Computed values

r2SCAN+rVV10//rev-vdW-DF2 run on decomposition of adsorbed RhO(CH2CHCHCH2) to adsorbed RhO and adsorbed CH2CHCHCH2 on the Rh(100) surface (remark: the same calculation in rev-vdW-DF2 missed its lab check) finished: activation barrier relative to the adsorbed reactant = 0.41 eV
r2SCAN+rVV10 run on Ti6 cluster adsorbed on the clean (-111) surface of monoclinic HfO2 (remark: this method missed its lab check; reactions weren't searched for, so a lower one may exist) finished: energy of the configuration with broken surface bonds relative to the lowest-energy intact one = -0.40 eV
PBE0-D3(BJ) on r2SCAN+rVV10 geometries run on glassy InGaZnO4, reaction Zn-O + CH3OH → Zn-OCH3 + H-O of one molecule with one Zn-O bond, one reaction site chosen for a low transition state: 1.97 Å bond, attacked Zn 4-fold coordinated by O, leaving O linked to 2 Zn and 2 In, making angles of 84°, 113° and 166° with the bond (remark: barely checked against measurements; a learned potential made the glass; other bonds change too; probably about 0.2 eV too low, to judge by coupled cluster on molecules; the search is unsure in glasses with a metal; the highest of 2 saddles; includes the molecule's move from another atom, where it may react more easily; a higher saddle may lie on the way) finished: Ea (from the molecule's lowest state next to the bond) = 0.02 eV
r²SCAN run on hafnon (hafnium orthosilicate), boron-silicon pair (BSi–SiHf), charge -2, Cs symmetry, local vibrational mode: the highest of 3, in a phonon gap (remark: its lab check passed, but had no case like this) finished: Δω_harm (¹¹B→¹⁰B at defect B) = 13.3 cm⁻¹
r²SCAN run on R3m InGaZnO4 with 11.1% of the Zn atoms replaced by Sb (1.4×10²¹ cm⁻³), layered Ga/Zn ordering, periodically repeated neutral impurities of Cs symmetry, r2SCAN lattice of the pure host crystal, spin-orbit coupling not included (remark: the same calculation in HSE06 missed its lab check; another form is close in energy, and other methods may prefer it) finished: rigid-band blue shift of the absorption edge of the undoped host at the same electron density = 1.350 eV, Drude effective mass of the dopant-free host with as many conduction electrons, modelled with rigid bands = 0.467 m₀, unscreened Drude plasma frequency of the pure host with equivalent rigid-band electron doping = 2.01 eV
GGA-PBEsol run on Ru (P63/mmc), adsorbed atomic I on the (0001) surface, unreconstructed, with the B step (close-packed, with a triangular microfacet), on the vicinal (01-19) surface with terraces 10.5 Å wide on average, between A and B steps in turn, one I per 8.1 Å of step, with I at the step, bonded to 1 Ru of the step's edge and 1 Ru of the terrace finished: vertical distance above the unrelaxed step edge = 0.47 Å, lateral position relative to the bulk-terminated step edge (lower-terrace side positive) = 2.50 Å, shortest I-Ru interatomic distance = 2.66 Å
optB88-vdW//rev-vdW-DF2 run on OH on Cp-precovered Ir(111) (1.9 Cp/nm²), slab cell with a surface area of 1.61 nm² (remark: the same calculation in rev-vdW-DF2 missed its lab check on clean surfaces; the layer has a lower arrangement that the search missed) finished: energy of formation from H2O(g) and H2(g) = 0.06 eV
r2SCAN on HSE06 geometries run on wurtzite aluminium nitride (P63mc), yttrium-hydrogen pair (Y_Al–H_i), q = 0, S = 1/2, approximate Cs symmetry (remark: this charge is never the stable one) finished: total spin-up minus spin-down population of the Al atoms = 0.06 electrons, total spin-up minus spin-down population of the H atoms = 0.51 electrons, total spin-up minus spin-down population of the N atoms = 0.42 electrons, total spin-up minus spin-down population of the Y atoms = 0.02 electrons
DD-r2SCAN run on corundum (aluminium oxide), rhenium dopant on an aluminum site (ReAl), net magnetization 0 μB (q = +4), 1 μB (q = +3) (remark: an unsure charge correction; such values missed their lab check) finished: vertical emission energy for radiative capture of an electron by the defect in charge state +4 = 7.74 eV, vertical optical ionization energy, hole to the valence band, initial charge state +4 = 2.41 eV
PBEsol on HSE06 geometries run on monoclinic zirconium oxide, tantalum-yttrium pair (TaZr–YZr), charge -1, spin 1/2, about C1 symmetry, nucleus: Zr with 7 O at 2.07 to 2.26 Å, 3.46 Å from the atom with the most spin finished: Voronoi spin population of the atom = 0.032 electrons
r2SCAN ΔSCF run on hafnium zirconate (Pc), gallium-gallium pair (GaHf–GaHf), polar orthorhombic phase, Hf and Zr in alternate (001) planes, charge -2, atom: Ga with 6 O at 1.92 to 2.26 Å, part of the defect (remark: such values missed their lab check, which had only other elements) finished: Ga 2p core-level shift with respect to Ga_Hf in the -1 charge state = -0.43 eV, initial-state contribution to the Ga 2p core-level shift relative to substitutional Ga on the Hf site in charge state -1 = -0.45 eV, final-state relaxation contribution to the Ga 2p BE shift (reference: Ga on the Hf sublattice at charge -1) = 0.02 eV
r2SCAN+rVV10 run on short-circuited W(110)/Hf0.5Zr0.5O2(001)/W(110) capacitor with a polar Pca2_1 film, 8-cation-layer film, cation-ordered, strained bcc W electrodes matching the film, abrupt single domain, cubic fluorite taken as zero polarization, Ru in place of W in the top electrode's first plane, the top interface at the tail of P (remark: not checked against measurements) finished: out-of-plane polarization Pz of the film's central structure, evaluated at zero field with cubic fluorite as the reference = 55.6 μC cm⁻², D (mid-film) = 55.9 μC cm⁻², mid-film strain along the film normal, referenced to bulk with identical in-plane lattice constants = -0.2 %, bulk value of the average out-of-plane cation–anion polar shift = 0.29 Å
RPBE on rescaled PBEsol geometries run on TiN (Fm-3m), A step (close-packed, with a square microfacet) on the Ti-ended (111) surface, unreconstructed, one layer high, from the vicinal (112) surface with terraces 6.9 Å wide, lowest-energy edge termination in PBEsol at midway chemical potentials, whose least coordinated atom is N with 3 neighbours, with 1.3 more N atoms per period than the crystal and its terraces would have (remark: such dipoles came out smaller than the few measured ones) finished: step-induced dipole moment μ per edge repeat (μ > 0 lowers the work function) = 0.433 D
r2SCAN+rVV10 run on atomic N adsorbed on 4H-SiC(000-1), with one H on each top C atom, surface coverage 1.02 /nm² (remark: a bond of the surface opens) finished: adsorption-induced deformation energy of the surface = 5.77 eV, interaction energy of the deformed adsorbate and surface = -7.92 eV, nonlocal dispersion contribution to the adsorption energy = -0.10 eV, ΔE_ZPE on adsorption = 0.13 eV, highest harmonic ν̃ of the adsorbate = 1277 cm⁻¹
PBEsol on HSE06 geometries run on elemental silicon-I, zinc-sodium pair (Zn_Si–Na_i), charge 0, spin 1/2, about Cs symmetry, nucleus: Si with 4 Si at 2.35 to 2.36 Å, 6.05 Å from the atom with the most spin (remark: probably depends on the cell's size; the isotropic part lacks core polarization) finished: isotropic HFCC of ²⁹Si = -4.96 MHz, anisotropic part b of the silicon-29 hyperfine interaction (where A∥ = a + 2b) = -3.26 MHz
PW6B95-D3(BJ)//ωB97X-D3(BJ) run on silyl-transfer reaction Ti(CH3)Cl3 + SiH2Cl2 → Ti(SiHCl2)(CH3)Cl2 + HCl in the gas phase (remark: not checked against measurements) finished: Δ‡H at 298 K (singlet PES, referenced to separated reactants) = 178.9 kJ/mol
r²SCAN run on amorphous Ga-Zn oxide (Ga:Zn = 1:2), O atom (bonded to 2 Ga and 2 Zn; 2.84 Å from the defect) at an O vacancy holding two H (charge 0; as two H on metals; the missing O was bonded to 2 Ga and 1 Zn; nearest metals Zn at 1.7 Å, Ga at 2.3 Å, Ga at 2.3 Å, Zn at 3.4 Å and Ga at 3.4 Å) (remark: not checked against measurements; a learned potential made the glass; with the core hole its sign may differ) finished: O 1s binding energy shift in the initial-state approximation, relative to the O mean in the pristine film = -0.09 eV, O 1s binding energy shift in the initial-state approximation, relative to the same atom without the defect = 0.00 eV
rev-vdW-DF2//r2SCAN+rVV10 run on HCl-exposed β-Si3N4(10-10) with 4.5 NH2/nm² and 4.5 NH/nm², after 6.0 HCl/nm² had adsorbed, removal of one surface atom as NH3(g), 1.32 nm² slab cell (remark: not checked against measurements; an upper bound) finished: removal energy at the easiest site found, with any ligands taken from the surface = 1.11 eV
r²SCAN run on amorphous In-Ga-Zn oxide (In:Ga:Zn = 1:4:1), O atom (bonded to 1 In and 2 Ga; 2.54 Å from the defect) at an O vacancy (charge +2; the missing O was bonded to 2 Ga and 1 Zn; nearest metals Ga at 2.1 Å, Ga at 2.4 Å, Ga at 2.8 Å, Ga at 3.0 Å and Zn at 3.2 Å) (remark: such values missed their lab check; a learned potential made the glass) finished: C_Q (e²qQ/h) of ¹⁷O = 6.21 MHz, asymmetry parameter η of the electric field gradient tensor = 0.28
r²SCAN run on 2H-tungsten(IV) selenide (P63/mmc), oxygen-vacancy pair (OSe–VW), 2H polytype, at the measured lattice, charge -3, Cs symmetry, local vibrational mode: the 3rd highest of 4 (remark: may lie within the host's longitudinal optical band) finished: harmonic wavenumber ν̃ = 328 cm⁻¹
optB88-vdW//rev-vdW-DF2 run on the reaction Si3H8* → SiH3SiH2SiH2* + H* on Si-terminated NbSi2(10-12) precovered with 13.7 Si per nm², 1.53 nm² cell (remark: not checked against measurements; the layer has a lower arrangement that the search missed) finished: reaction energy relative to isolated adsorbed species, without coadsorbate interactions = -0.97 eV
r2SCAN+rVV10 run on α-cristobalite SiO2(101) with NH2 at an areal density of 4.9 × 10¹⁴ cm⁻², reaction N-H* + MgCp2 → N-Mg(C5H5)* + CpH (first ligand exchange), A_cell = 1.63 nm² (remark: the surface is metastable, as it has a lower form) finished: final-state Mg–N bond length (new bond) = 1.98 Å
r²SCAN run on vacant N site with O introduced at the defect near the boundary between Si2N2O and (001)-oriented Si, distance from interface 1 into the Si: 0.2 Å (remark: one site in one model; one charge is only metastable; includes a wider rearrangement of the stack; the same calculation in HSE06 missed its lab check) finished: thermodynamic transition level ε(0/-1) relative to the Si valence band maximum = 0.77 eV
PBEsol ΔSCF on r2SCAN+rVV10 geometries run on bare Ge(100), with buckled dimers (p(2×2)), surface Ge atom (bonded to 3 Ge, and to Cl of the adsorbate; 0.5 Å below the adsorbate-free surface's top heavy atom) beside the adsorbed product of the step SiCl3* → SiCl2* + Cl* (earlier: Si2Cl6 dissociates at its bond to SiCl3; SiCl3 = trichlorosilyl), coverage 0.78 per nm² (remark: its lab check passed, but had no case like this; a 3p hole stands in for the 3d one; the product may have lower forms) finished: binding energy Eb of the germanium 3d5/2 level with respect to the vacuum level of the surface without adsorbates (calibrated to one measured line) = 34.24 eV, ΔBE(Ge 3d5/2) vs. the substrate peak = 0.42 eV